formula, space group, functional, remark, calculated VBM–CBM gap [eV]
LaErO3, #62, r2SCAN meta-GGA, 4f levels left out, 5.00
ordered Mg0.8Zn0.2O, #12, G0W0 with spin-orbit coupling, -, 6.54
Nb2O2(Se2O5)(SeO3)2, Pc, HSE06 hybrid DFT, -, 3.69
Ag2HgSiTe4, #82, HSEsol, -, 1.16
Hf2TiO6, #136, r²SCAN+rVV10, -, 3.09
ordered In0.5Al0.5Sb, #115, DD-RSH-CAM with spin-orbit coupling, -, 1.02
Cu2ZnGeTe2S2, #5, HSE06 hybrid DFT, -, 1.07
BaGe6N8, #44, an optimally tuned hybrid with spin-orbit coupling, -, 4.54